Task: estimate the GFN1-xTB (tight binding) result for hexagonal boron nitride (biaxially strained by +1.5% in the (0001) plane).
Answer: strain energy 13.36 meV/atom and mean in-plane stress σ_∥ (positive = tensile) 15.03 GPa

Q: What does PET-MAD-S 1.6 (machine-learned potential) give for Ti2SiGe (space group #12) (biaxially strained by +1.2% in the (001) plane)?
A: The strain energy is 2.348 meV/atom and the mean in-plane stress σ_∥ (positive = tensile) is 2.001 GPa.

Q: What does PET-MAD-S 1.6 (machine-learned potential) give for Cd6S2SeTe3 (space group #8) (biaxially strained by +1% in the (001) plane)?
A: The strain energy is 0.995 meV/atom and the mean in-plane stress σ_∥ (positive = tensile) is 0.521 GPa.

Task: estimate the PET-MAD-S 1.6 (machine-learned potential) result for titanium(IV) oxide(B) (+1.5% uniaxial deformation along [010]).
Answer: strain energy 1.874 meV/atom and longitudinal stress in uniaxial tension (+) or compression (−) 3.354 GPa

Task: estimate the r2SCAN0 result for GeSiO4 (space group #65) (+3% uniaxial deformation along [010]) (remark: doubtful: it includes the strain energy of another functional's geometry).
Answer: strain energy 21.05 meV/atom

Task: estimate the PET-MAD-S 1.6 (machine-learned potential) result for Hf2Nb2Mo2C5 (hafnium niobium molybdenum carbide) (space group #8) (biaxially strained by +1.6% in the (001) plane).
Answer: strain energy 7.826 meV/atom and mean in-plane stress σ_∥ (positive = tensile) 6.313 GPa

Task: estimate the SevenNet-0 (machine-learned potential) result for Ru2Co2NiSi10 (ruthenium cobalt nickel silicide) (space group #160) (+1.5% axial strain along [0001] at fixed cross-section).
Answer: strain energy 2.098 meV/atom and longitudinal stress in uniaxial tension (+) or compression (−) 3.215 GPa

Q: What does PBEsol give for zinc-blende aluminium arsenide (biaxially strained by -1.5% in the (110) plane)?
A: The strain energy is 4.885 meV/atom and the mean in-plane stress σ_∥ (positive = tensile) is -2.251 GPa.

Q: What does r2SCAN+SOC give for a two-dimensional crystal of GaS (gallium monosulfide) (strained +2.4% along both in-plane axes)?
A: The strain energy is 10.91 meV/atom and the average in-plane stress (tensile positive) is 2.458 N/m.

Task: estimate the GFN1-xTB (tight binding) result for SiGe (space group #160) (biaxially strained by +1% in the (0001) plane).
Answer: strain energy 2.186 meV/atom and mean in-plane stress σ_∥ (positive = tensile) 1.482 GPa

Task: estimate the PBE+D3(BJ) result for TiSn2S2Se4 (space group #156) (+2% uniaxial deformation along [11-20]).
Answer: strain energy 2.647 meV/atom and longitudinal stress in uniaxial tension (+) or compression (−) 1.809 GPa

Task: estimate the optB88-vdW result for Ge3Si3N8 (space group #174) (biaxially strained by +0.5% in the (0001) plane).
Answer: strain energy 0.893 meV/atom and mean in-plane stress σ_∥ (positive = tensile) 2.328 GPa

Task: estimate the PET-OMat-S (machine-learned potential) result for alpha-Ga2O3 (space group R-3c) (+2% biaxial strain in the (0001) plane, other dimensions held).
Answer: strain energy 12.05 meV/atom and mean in-plane stress σ_∥ (positive = tensile) 9.125 GPa

Task: estimate the PBEsol result for CuPt-ordered InGaAs2 (space group #160) (biaxially strained by +4.5% in the (0001) plane).
Answer: strain energy 36.50 meV/atom and mean in-plane stress σ_∥ (positive = tensile) 4.832 GPa

Q: What does LDA give for RbMnTe2 (rubidium manganese telluride) (space group #119) (+3% biaxial strain in (001), no Poisson relaxation) (remark: doubtful)?
A: The strain energy is 12.47 meV/atom.

Task: estimate the MACE-MPA-0 (machine-learned potential) result for CoAg3 (space group P-6m2) (+2% biaxial strain in the (0001) plane).
Answer: strain energy 7.771 meV/atom and mean in-plane stress σ_∥ (positive = tensile) 3.565 GPa

Task: estimate the MACE-MPA-0 (machine-learned potential) result for Zn6GaAl3O12 (zinc gallium aluminum oxide) (space group #8) (+2% axial strain along [001] at fixed cross-section).
Answer: strain energy 3.081 meV/atom and longitudinal stress in uniaxial tension (+) or compression (−) 4.375 GPa

Q: What does PBE give for Cd2SSe (space group P-4m2) (-1.5% biaxial strain in the (110) plane)?
A: The strain energy is 2.012 meV/atom and the mean in-plane stress σ_∥ (positive = tensile) is -0.693 GPa.

Q: What does PET-OMAD-S (machine-learned potential) give for VSiC2 (space group #156) (biaxially strained by -1.6% in the (0001) plane)?
A: The strain energy is 6.976 meV/atom and the mean in-plane stress σ_∥ (positive = tensile) is -6.518 GPa.

Task: estimate the MACE-MPA-0 (machine-learned potential) result for AlGaO3 (aluminum gallium oxide) (space group #161) (+2% biaxial strain in (11-20), no Poisson relaxation).
Answer: strain energy 11.07 meV/atom and mean in-plane stress σ_∥ (positive = tensile) 9.052 GPa

Task: estimate the r²SCAN result for HfTiO4 (hafnium titanate) (space group #14) (+2% uniaxial deformation along [100]).
Answer: strain energy 2.750 meV/atom and longitudinal stress in uniaxial tension (+) or compression (−) 3.904 GPa

Q: What does PET-OMAD-S+D3(BJ) (machine-learned potential) give for Ga7AlP3As5 (space group Cm) (+1.6% biaxial strain in the (001) plane)?
A: The strain energy is 4.367 meV/atom and the mean in-plane stress σ_∥ (positive = tensile) is 2.023 GPa.

Q: What does PET-MAD-S 1.6 (machine-learned potential) give for caesium silver bismuth bromide double perovskite (-1.5% uniaxial deformation along [111])?
A: The strain energy is 0.589 meV/atom and the longitudinal stress in uniaxial tension (+) or compression (−) is -0.340 GPa.

Q: What does PET-OMat-S (machine-learned potential) give for chalcopyrite copper indium selenide (under +1.5% shear between [100] and [001])?
A: The strain energy is 0.520 meV/atom and the τ_shear is 0.439 GPa.